Crystal	Symmetry	Case	Functional	Result
AuCuSr₂O₄	C2/m, No. 12	-	HSE	calculated smallest direct gap 2.858 eV
XeN₂O₄F₂	P-1, No. 2	-	HSE06+D3(BJ)	calculated smallest direct gap 4.528 eV; Voigt–Reuss–Hill shear modulus 4.44 GPa; Hill Young's modulus E_H 11.13 GPa; Poisson's ratio ν_H in the Hill approximation 0.254
CdLi₂GeS₃Se	Cm, No. 8	-	HSE	calculated smallest direct gap 3.011 eV; Voigt–Reuss–Hill shear modulus 19.29 GPa; Hill Young's modulus E_H 50.15 GPa; Poisson's ratio ν_H in the Hill approximation 0.300; v_L (polycrystal) 4.374 km/s; shear sound speed (polycrystalline) 2.337 km/s
Ta₂Na₂Se₃S	P3m1, No. 156	-1% biaxial strain in the (0001) plane	HSE	calculated smallest direct gap 1.687 eV; E_strained − E_unstrained 2.446 meV atom⁻¹; mean in-plane stress σ_∥ (positive = tensile) -1.925 GPa